Computed values

Mg0.877Sn0.123O in No. 225, substitutionally disordered alloy by r2SCAN (remark: The cell didn't keep the structure that is given, since its atoms moved up to 1.1 Å from their sites and it was strained by 7%, so its values are those of a distorted form) -> enthalpy of formation -2.6 eV atom⁻¹
sulvanite Cu3NbSe4 in No. 215, (110) face, terminated by half a layer of Cu2Se2, with CuNbSe2 beneath by r2SCAN -> direction-averaged surface stress (tensile positive) 0.1 N/m
ordered Ga0.5Al0.5Sb in No. 115, antisite aluminum on the gallium sublattice (Al_Ga), in the growth that favours it most by r2SCAN+rVV10 with HSE06 band edges -> formation energy at the VBM for charge state 0 0.01 eV
Ce2O2Te in I4/mmm, (101) surface, ending in half a plane of Te over O, from the bulk band edges by r2SCAN -> electron affinity χ 3.4 eV
4H-SiC in P63mc, Ba on Si's site, site 2a at 0 0 0, in the growth that favours it most by r2SCAN with HSE06 band edges -> defect formation energy with E_F halfway between the VBM and CBM 9.55 eV
Ba2InSe5Y in No. 36, (010) face, Se-terminated, with InSe beneath by r2SCAN+rVV10 -> surface energy per unit area 0.5 J/m²
GePdS2Se in No. 12, hydrogen at an interstitial site (H_i) by r2SCAN+rVV10 with HSE06 band edges (remark: further charges may be stable) -> ε(1-/1+) − E_v 1.69 eV, E_c − ε(1-/1+) 0.36 eV
1T-S2V, neutral vacant vanadium site (Va_V), V-rich by r2SCAN+rVV10 -> formation energy of the unrelaxed defect 5.64 eV, net magnetic moment change Δμ -2.8 Bohr magnetons
alpha-OPb, oxygen-site carbon (C_O) by DD-RSH-CAM (remark: further charges may be stable) -> ε(2-/1-) − E_v 1.86 eV, E_c − ε(2-/1-) 0.51 eV
cubic O8Ti3Zn2, antisite titanium on the zinc sublattice (Ti_Zn) by r2SCAN with HSE06 band edges (remark: further charges may be stable) -> unpaired electron number in the q = +2 state 0.00, unpaired electron number in the q = +1 state 1
WSeS in P-3m1, (0001) surface, ending in Se over W, from the bulk band edges by r2SCAN+rVV10 -> electron affinity χ 3.7 eV
YIrAl in Pnma, (100) surface, ending in Y over Al by r2SCAN -> direction-averaged surface stress (tensile positive) 2.3 N/m